Simulation summary

BiGdO<sub>4</sub> (No. 15) | r²SCAN | sizes of spin moments (with spin-orbit coupling, Gd) 6.83 μB